HSE06 gives interstitial O near the interfaces of SiO2 on 4H-SiC(0001) and (000-1) (0.7 Å into the amorphous SiO2 from interface 1, the Si face, (0001), of 4H-SiC against SiO2, bonded to 1 C + 1 Si at charge +2, bonded to 1 Si at charge -2) (remark: one site in one model; one charge is only metastable; this method missed its lab check; includes rebonding) a fixed-geometry -1 → 0 level above the valence-band edge of 4H-SiC of 1.09 eV, a Franck-Condon relaxation energy in charge state 0 after the vertical transition from -1 of 2.83 eV and a total mass-weighted displacement, 0/-1 of 3.8 amu^½ Å.